First-principles data

| compound | space group | case | method | remark | result |
|---|---|---|---|---|---|
| CrOsV4 | Cmmm | - | DFT-r2SCAN | - | theoretical density 9.53 g/cm^3; energy relative to competing phases 29 meV atom⁻¹; energy of cohesion 5.32 eV/atom; DOS at E_F 0.46 per eV per atom |
| CNY4 | Imma | - | DFT-r2SCAN | - | rms Fermi velocity 3.11 10⁵ m/s; plasma frequency for light polarized along a 2.54 eV; b-axis plasma energy ħω_p 2.64 eV; ω_p (E ∥ c) 2.57 eV |
| GaN3Sr3 | P6_3/m | - | Boltzmann equation in the hybrid HSE06 | - | off-diagonal share of the lattice thermal conductivity at 300 K in an HSE06 BTE calculation 4.60 %; ratio of maximum to minimum directional lattice thermal conductivity at 300 K from the Boltzmann transport equation with HSE06 1.54; LTC in the most thermally resistive direction at 300 K from the phonon Boltzmann equation at the HSE06 level 4.13 W/mK; mean relative phonon linewidth at 300 K (BTE, HSE06) 2.37 %; HSE06 lattice thermal conductivity κ_lat at 300 K, averaged over x, y and z 4.9 W/mK |
| InNOZn | Pca2_1 | - | r²SCAN+rVV10 | - | bulk elastic modulus 141 GPa |
| Sr3Ga2O6 | Cmce | - | DFT-r2SCAN | - | net magnetic moment μ 0.00 Bohr magnetons per atom |
| O4SiSr2 | Cmc2_1 | - | r²SCAN0 | - | net magnetic moment μ 0.00 Bohr magnetons per atom |
| trirutile O6Ta2Zn(1 1 0) | - | - | DFT-r2SCAN | - | ionisation energy 7.88 eV |
| O5SiSr3 | P6_3mc | - | DFT-r2SCAN | - | theoretical density 4.31 g/cm^3; energy relative to competing phases 44 meV atom⁻¹; energy of cohesion 5.88 eV/atom |
| Al4SnO7 | Pmn21 | - | DD-r²SCANH with spin-orbit coupling | - | smallest vertical gap relative to the band gap E_g, both from DD-r2SCANH 0.40 eV |
| Ba3LiO21Ta3Zr5 | Cmc2_1 | - | TASK | - | calculated TASK lowest direct band gap minus fundamental band gap 0.00 eV |
| NbSe5 | C2/m | spin-unpolarized | rev-vdW-DF2 | - | theoretical density 5.75 g/cm^3; DOS at E_F 0.359 per eV per atom |
| sulvanite-type Cu3Se4Ta | - | - | perturbation theory (r²SCAN) | - | high-frequency dielectric constant ε_∞ used in the AMSET calculation 6.8 |
| AlKTe2 | I4/mcm | - | B3LYP | - | calculated bandgap energy 2.94 eV |
| Tb5BiTe5 | C2/m | - | phonons alone in r²SCAN, at 300 K | - | electron MFP at 300 K from r²SCAN 8.6 nm |
| Te4TlY | P4/nbm | - | DFT-r2SCAN | - | κ_lat along the a axis at 300 K from the phonon Boltzmann equation in r2SCAN 0.78 W/mK; r2SCAN lattice thermal conductivity κ_L in the b direction at 300 K from the phonon Boltzmann equation 0.78 W/mK; c-axis κ_lat at 300 K from first-principles Boltzmann transport (r²SCAN) 0.25 W/mK; phonon MFP at 50% of cumulative κ_L at 300 K from the Boltzmann transport equation with r2SCAN 7.2 nm; Tr(κ_L)/3 of the isotopically pure material at 300 K (BTE, r2SCAN functional) 0.61 W/mK; fractional four-phonon contribution to the inverse lifetime of heat-carrying phonons at 300 K from Boltzmann transport theory at the r2SCAN level 16.8 % |
| MnO6SbV | Pbcn | - | r²SCAN+U, with HSE06's ε∞ | - | static ε_r 14.3 |
| GeO3Zn | Pnma | - | r²SCAN+rVV10 | - | maximum acousto-optical figure of merit n⁶p²/(ρv³) for longitudinal sound waves 2.15 10⁻¹⁵ s³/kg; Brillouin figure (n⁷p²/ρv)_max 105 10⁻⁹ m² s/kg; pressure coefficient of the mean refractive index -3.74 10⁻³ per GPa; stress-optical constant C_max 2.33 per TPa |
| AlNdO4Sr | I4mm | - | the Bethe-Salpeter equation (on r²SCAN's bands) | - | Bethe-Salpeter binding energy E_b of the first singlet exciton 0.394 eV; ΔE_ST 17.8 meV; f_osc (first bright exciton, optimal polarization) 0.3 per nm³; first bright exciton's total oscillator strength 0.18 per nm³; E(first non-dark singlet) − E(S_1) 0.000 meV; energy separation from S_1 to the first bright excitonic state 0.000 meV |
| N3Sc2Zr(0 1 0) | Immm | - | DFT-PBEsol | - | work function 2.36 eV |
| Ga11O15N | P1 | - | at 0 K, r²SCAN | - | max. clamped EO coefficient r_ij 0.66 pm/V; largest clamped electro-optic figure of merit n³r/ε with ε along the field 0.43 pm/V; clamped Pockels figure of merit n³r maximised over direction 5.2 pm/V |
| LaO6RuSrZn | F-43m | - | DFT-r2SCAN | - | theoretical density 6.62 g/cm^3; energy relative to competing phases 48 meV atom⁻¹; energy of cohesion 5.40 eV/atom |
| GdOCl | P4/nmm | - | DFT-r2SCAN | - | net magnetic moment μ 0.00 Bohr magnetons per atom |
| GaTb3Te2 | C2/m | - | DFT-r2SCAN | 4f moments left out | net magnetic moment μ 0.00 Bohr magnetons per atom |
| Al3MnNi4 | Im-3m | - | DFT-r2SCAN | - | largest local moment 3.63 μ_B; saturation magnetic polarisation J_s 0.00 T; magnitude of the spin polarisation of the Fermi-level density of states 0.00 %; energy advantage of parallel spin alignment over the best alternative arrangement -17 meV per magnetic atom |